{"formula": "cubic O3Y2", "case": "Zr_Y–F_O, charge -1, spin 1/2, on the Y site with 6 O at a mean 2.28 Å, about C1 symmetry, nucleus: Y with 6 O at 2.24 to 2.39 Å, 3.77 Å from the atom with the most spin", "xc": "HSE06", "remark": "hardly checked against measurements for such a metal; the orbital term is left out, and may be large; the isotropic part lacks core polarization", "smallest-magnitude principal value of the ⁸⁹Y hyperfine tensor [MHz]": -23.4, "intermediate-magnitude principal value of the ⁸⁹Y hyperfine tensor [MHz]": -24.3, "⁸⁹Y HFC principal value (largest in magnitude) [MHz]": -32.9}
{"formula": "monoclinic HfO2", "case": "H_i–Nb_Hf, total spin moment of 1 μB in the +1 charge state and 0 μB in the 0 charge state, with a metastable structure in the +1 charge state", "xc": "HSE06", "(+/0) level relative to the valence band maximum [eV]": 3.53, "(+/0) level's depth below the conduction band minimum [eV]": 2.19}
{"formula": "amorphous InGaZnO4 slab, bare before O was replaced by 2 Br at 3.4 per nm²", "case": "recoil ejection of InBr from the surface, outward-normal kick to InBr (3× In-O, 2× In-Br surface bonds, In at −1.86 Å relative to the highest atom), 1.16 nm² cell area, 0 K, one trajectory, 8.879 eV recoil, fragment comprising the kicked atoms and ligands that remained bound to them, less any that dissociated", "xc": "r²SCAN molecular dynamics", "remark": "a learned potential made the glass", "total on-site magnetic moment of the departing fragment's atoms at 197.04 fs [μB]": 0.20, "total on-site magnetic moment of the departing fragment's atoms at 248.04 fs [μB]": 0.35, "total on-site magnetic moment of the departing fragment's atoms at 305.03 fs [μB]": 0.45, "total on-site magnetic moment of the departing fragment's atoms at 377.03 fs [μB]": 0.47, "total on-site magnetic moment of the departing fragment's atoms at 440.03 fs [μB]": 0.44}
{"formula": "reaction Si3H8* → SiH3SiH2SiH2* + H* on Si-terminated MnP-type RhSi(011) (axes b < a < c) precovered with 4.4 PF3 per nm²", "case": "slab cell with a surface area of 1.58 nm²", "xc": "optB88-vdW//rev-vdW-DF2", "remark": "the same calculation in rev-vdW-DF2 missed its lab check on clean surfaces' barriers; it may split as it lands; the saddle has no imaginary mode on a rigid slab", "activation energy (Ea) relative to the adsorbed reactant state [eV]": 0.16}
{"formula": "amorphous mixed oxide of indium, gallium and zinc in the atomic proportions 1:3:6", "case": "Ga atom (bonded to 5 O; 3.49 Å from the defect) at an O vacancy (charge +2; the missing O was bonded to 4 Zn; nearest metals Zn at 2.1 Å, Zn at 2.6 Å, Zn at 2.8 Å, Zn at 2.9 Å and Ga at 3.5 Å)", "xc": "HSE06 on r²SCAN geometries", "remark": "such values missed their lab check; a learned potential made the glass", "C_Q(⁷¹Ga) [MHz]": -6.8}
{"formula": "amorphous In-Ga-Zn oxide (In:Ga:Zn = 4:1:1)", "case": "In atom (bonded to 6 O; to 7 O without the defect; 2.55 Å from the defect) at an O vacancy (charge +2; the missing O was bonded to 4 In; nearest metals In at 2.0 Å, In at 2.6 Å, In at 2.6 Å, In at 2.7 Å and In at 3.6 Å)", "xc": "r²SCAN", "remark": "such values missed their lab check, which had only other elements; a learned potential made the glass; includes a lasting rearrangement of the glass; the sign means little, as η is near 1", "¹¹⁵In nuclear quadrupole coupling constant (C_Q) [MHz]": 139, "electric field gradient asymmetry parameter": 0.94}
{"formula": "reaction Ru(Me-amd)2(CO)2* → Ru(Me-amd)2(CO)* + CO* on Ru(10-15) precovered with 5.9 CH3 per nm²", "case": "1.69 nm² cell, Me-amd: N,N'-dimethylacetamidinate", "xc": "harmonic transition-state theory on RPBE//rev-vdW-DF2", "remark": "the saddle has no imaginary mode on a rigid slab; the layer rearranges into a higher form than its reference, and a lower one may exist; the search may have missed a lower arrangement of the layer; may be too fast, as any rise to the separated fragments isn't counted", "log₁₀ of the reaction probability per gas-surface collision at 300 °C, without blocking by the layer": -48.4}
{"formula": "a-SiO2 with 4.1 F/nm²", "case": "etch step (*O)3SiF + H(g) → (*O)2SiHF + *O• (H• breaking the Si-O back bond, from the Si side), site with one Si atom initially bonded to one F (1.56 Å) and three O (1.61, 1.62, 1.63 Å), 1.45 nm² surface cell", "xc": "transition-state theory on rev-vdW-DF2//r²SCAN+rVV10", "remark": "r2SCAN+rVV10 missed its lab check on barriers; one patch of a glass that a learned potential made; one site of one small amorphous model; semilocal DFT tends to lower or remove radicals' barriers; the surface is metastable, as it has a lower form", "log10 of the rate of passing over the activation barrier in s⁻¹ per available site, gas reactant at 1 Torr, 25 °C": -27.8, "log10 of the rate of passing over the activation barrier in s⁻¹ per available site, gas reactant at 1 Torr, 250 °C": -13.7, "log10 of the rate of passing over the activation barrier in s⁻¹ per available site, gas reactant at 1 Torr, 600 °C": -6.2}
{"formula": "Ni(CH2CHCH2)(CH2CHCH) on Al-terminated Ni2Al3(10-11)", "xc": "RPBE//rev-vdW-DF2", "remark": "the same calculation in rev-vdW-DF2 missed its lab check", "formation energy relative to Ni(s), CH4(g) and H2(g) [eV]": 5.30}
{"formula": "amorphous indium-gallium oxide (2:1 In:Ga)", "case": "In atom (bonded to 6 O; 3.73 Å from the defect) at an O vacancy (charge 0; the missing O was bonded to 1 In and 2 Ga; nearest metals In at 1.8 Å, Ga at 1.8 Å, Ga at 2.7 Å, Ga at 3.0 Å and In at 3.6 Å)", "xc": "r²SCAN", "remark": "such values missed their lab check, which had only other elements; a learned potential made the glass; the structure isn't a minimum in HSE06; it may ionize in a larger cell", "¹¹⁵In nuclear quadrupole coupling constant (C_Q) [MHz]": -121, "electric field gradient asymmetry parameter": 0.33}
{"formula": "M-phase (P21/c) ZrO2 (111) film with 5 layers of metal ions and vacuum on both sides", "case": "adsorbate density 3 HCl/49 Å² on each face", "xc": "one-shot HSE06 on r²SCAN+rVV10 orbitals and geometries", "remark": "not checked against measurements", "surface energy per unit area (mean of both faces, relative to the crystal and free HCl at 0 K) [J/m^2]": 0.01, "excess energy over the bulk monoclinic (P21/c) polymorph and free HCl molecules at 0 K [meV per cation]": 4.2}
{"formula": "bulk InSb (F-43m) in which 3.12% of the antimony sites are occupied by arsenic (impurity density 4.5×10²⁰ cm⁻³)", "case": "neutral dopants in a periodic supercell, lattice constants fixed at the undoped r2SCAN+rVV10 values, without SOC", "xc": "HSE06 on r²SCAN geometries", "remark": "not checked against measurements", "CB group velocity divided by that of the pristine host, corrected for supercell folding and taken at the level one electron per impurity atom would reach": 0.99, "spectral weight of the unfolded conduction band at the level corresponding to one electron per dopant [%]": 98, "fraction of conduction-band weight on arsenic at the level one electron per dopant would fill to [%]": 2.3, "conduction-band character from the original atom on the dopant site before substitution, at the one-electron-per-dopant Fermi level [%]": 1.5}
{"formula": "borophosphosilicate glass (BPSG) with 3 B and 2 P atoms per 14 Si atoms (Si28B6P4O75 cell)", "case": "reaction P-O + H2S → P-SH + H-O of one molecule with one P-O bond, pre-reactive complex at a 1.57 Å bond chosen as representative, in a 123° P–O–Si bridge, with 4 O on the attacked P and 1 P + 1 Si on the leaving O", "xc": "r²SCAN+rVV10", "remark": "the glass is a bond-switching model", "d(P–O) between the attacked and leaving atoms [Å]": 1.57, "interatomic distance from the attacked P center to the S of the reacting molecule [Å]": 3.66, "separation between the incoming molecule's S and the transferred H [Å]": 1.34, "distance d(O–H) between the leaving and transferred atoms [Å]": 4.30}
{"formula": "amorphous mixed oxide of indium, gallium and zinc in the atomic proportions 1:4:1", "case": "Ga atom (neighbours O at 1.85, 1.89 and 1.93 Å; H at 1.55 Å; nearest metal Zn at 3.10 Å; 1.55 Å from the defect) at an O vacancy holding two H (charge 0; as two H on metals; the missing O was bonded to 2 Ga and 1 Zn; nearest metals Ga at 1.8 Å, Ga at 2.4 Å, Zn at 2.6 Å, Ga at 3.0 Å and Ga at 3.6 Å)", "xc": "HSE06 ΔSCF on r²SCAN geometries", "remark": "not checked against measurements; a learned potential made the glass; includes a lasting rearrangement of the glass", "Ga 2p chemical shift in binding energy, referenced to the average of all Ga sites in the defect-free film [eV]": -0.02}
{"formula": "W(110) clean surface", "case": "reaction InMe3 → InMe2* + Me* (dissociative adsorption), in-plane supercell area 1.13 nm²", "xc": "RPBE//r²SCAN+rVV10", "remark": "not checked against measurements; other bonds change too", "product energy referenced to the separated reactants [eV]": -2.20}
{"formula": "polar Pca2₁ phase of ZrO2 with 6.25 cat.% Mg and compensating vacancies on 3.12% of O sites", "case": "uniform switching through the tetragonal structure, (001) film, ε_biax = 0%, one quasirandom Zr30Mg2O62 cell", "xc": "HSE06 on r²SCAN+rVV10 geometries", "remark": "the polar phase is strongly distorted", "theoretical E_gap (at the transition state) [eV]": 5.44}
{"formula": "ordered Hf0.5Zr0.5O2", "sg": "Pc, No. 7", "case": "N_i defect, total spin moment of 0 μB in the +5 charge state and 1 μB in the +4 charge state, with a metastable structure in the +4 charge state", "xc": "DD-r²SCAN", "remark": "one charge is never the lowest (negative U); an unsure charge correction; a lower structure may be missing; such values missed their lab check", "photon energy of vertical emission on electron capture at charge +5, if radiative [eV]": 0.82}
{"formula": "OsSi", "sg": "Pm-3m, No. 221", "case": "freestanding 1.1 nm thick membrane with (111) surface orientation, made, 13-atomic-layer slab, Si termination on both surfaces, 300 K, current ∥ [1-21]", "xc": "RPBE on rescaled r²SCAN geometries", "remark": "not checked against measurements", "ballistic conductance per unit width for a Fermi level shift of -0.2 eV [G₀/nm]": 9.21, "ballistic conductance per unit width for a Fermi level shift of -0.1 eV [G₀/nm]": 9.66, "ballistic conductance per unit width for a Fermi level shift of +0.1 eV [G₀/nm]": 7.02, "ballistic conductance per unit width for a Fermi level shift of +0.2 eV [G₀/nm]": 5.99}
{"formula": "amorphous In-Zn oxide (In:Zn = 2:1)", "case": "O atom (bonded to 3 In and 1 Zn; to 2 In and 1 Zn without the defect; 2.60 Å from the defect) at an O vacancy holding one H (charge +1; as H on metal; the missing O was bonded to 3 In and 1 Zn; nearest metals Zn at 2.0 Å, In at 2.1 Å, In at 2.2 Å, In at 2.8 Å and In at 3.5 Å)", "xc": "r²SCAN", "remark": "not checked against measurements; a learned potential made the glass; without the cell's charged background, about 0.2 eV higher per unit of positive charge; with the core hole its sign may differ", "initial-state O 1s core-level shift (CLS) from the mean O binding energy in the defect-free film [eV]": 0.08, "O 1s binding energy shift in the initial-state approximation, relative to the same atom without the defect [eV]": 0.24}
{"formula": "the gas-phase protolysis Sc(OH)Cl2 + H2O → Sc(OH)2Cl + HCl", "xc": "collision-limit rate theory on ωB97M-V//ωB97X-D3(BJ)", "remark": "this method missed its lab check on rates; no saddle was found, and the real rate may be far lower; the pair may be trapped as a complex", "log10 of an upper bound on the fraction of collisions that lead to reaction at 100 °C in the high-pressure limit": -4.8, "log10 of an upper bound on the fraction of collisions that lead to reaction at 200 °C in the high-pressure limit": -3.7, "log10 of an upper bound on the fraction of collisions that lead to reaction at 300 °C in the high-pressure limit": -3.0, "log10 of an upper bound on the fraction of collisions that lead to reaction at 400 °C in the high-pressure limit": -2.5}
{"formula": "first intermediate in the aqueous cleavage of the Ge-O bond of Ge(OH)F2-OSiH3 (a cluster model of SiGe's oxide) by H2O2 (keeping its O-O bond)", "case": "3 further explicit waters, etchant at 1 mol/L, associative path; at this point: adduct", "xc": "ωB97M-V/SMD//B3LYP-D4", "Ge–O(leaving group) Wiberg bond index": 0.70, "intrinsic atomic orbital (IAO) charge on the Ge center [e]": 1.84, "IAO atomic charge on the departing O atom [e]": -0.96}
{"formula": "amorphous In-Zn oxide (In:Zn = 1:2)", "case": "O atom (neighbours Zn at 1.95 Å (which has 4 O), Zn at 2.00 Å (4 O), In at 2.06 Å (6 O), In at 2.31 Å (5 O)), defect-free, quenched sample 1, 1 eV broadening, energy scale calibrated to ZnO's measured peak", "xc": "LAK with a full core hole on r²SCAN geometries", "remark": "such values missed their lab check; a learned potential made the glass", "O K-edge onset energy (σ = 0.25 Mb) [eV]": 531.41, "spectral centroid Ec of the oxygen K-edge absorption in the range 528 to 548 eV [eV]": 538.66, "O K-edge XAS peak position (1st of 3 peaks) [eV]": 533.1, "E_peak (O K-edge XAS, 2nd of 3 peaks) [eV]": 537.9, "O K-edge absorption peak energy (3rd of 3 peaks) [eV]": 539.8}
{"formula": "bare Rh(111) surface", "case": "ordered monolayer of the phosphonic acid C12H24F3O3P (R-PO(OH)2 → RPO3H* + ½ H2, R = 12,12,12-trifluorododecyl), grafting density 4.6 molecules/nm², 2 per simulation cell", "xc": "optB88-vdW on rev-vdW-DF2 geometries", "remark": "not checked against measurements", "average reaction energy per adsorbate (uncoated surface and gas as reference, negative = favourable) [eV]": -2.94}
{"formula": "the reaction Ir(MeCp)(cod)* → Ir(cod)* + (MeCp)* on Ir(211) precovered with 7.7 O per nm²", "case": "1.82 nm² cell, cod: 1,5-cyclooctadiene", "xc": "harmonic transition-state theory on r²SCAN+rVV10//rev-vdW-DF2", "remark": "the same calculation in rev-vdW-DF2 missed its lab check on clean surfaces' barriers; an adsorbed state may be short-lived; may be too fast, as any rise to the separated fragments isn't counted", "decadic logarithm of the forward rate coefficient in s⁻¹ at 200 °C": 12.2, "decadic logarithm of the forward rate coefficient in s⁻¹ at 300 °C": 11.9, "decadic logarithm of the forward rate coefficient in s⁻¹ at 400 °C": 11.7}